Simulation summary

gallium monophosphide (GaP), Pd on the Ga site, charge 0, spin 3/2, about Td symmetry, nucleus: Pd with 4 P at 2.36 Å, part of the defect and with the most spin by r2SCAN on HSE06 geometries (remark: transition-metal guests' couplings missed their lab check; the ground state is unsure; the orbital term is left out, and may be large) → axial ¹⁰⁵Pd hyperfine coupling b (A∥ = a + 2b) 0.00 MHz